Calculated properties

Calculations on Sr2PtZn [Amm2, orthorhombic] with r2SCAN yield an average net Bader charge per Sr atom of 1.28 e, an average net Bader charge per Pt atom of -1.85 e and an average net Bader charge per Zn atom of -0.72 e.
With HSE06, we obtain for HfTeS [P3m1, trigonal] a calculated minimum direct band gap of 1.19 eV and a bandgap calculated with spin–orbit coupling (SOC) of 0.00 eV.
With r²SCAN+rVV10, we obtain for ScCl [R-3m, rhombohedral] a magnitude of the Cl quadrupole coupling constant of 1.43 MHz and a position of the highest-frequency peak in the chlorine NQR spectrum of 0.713 MHz.
With r2SCAN, we obtain for YNiSiC [P4/nmm] a bulk modulus of 146 GPa.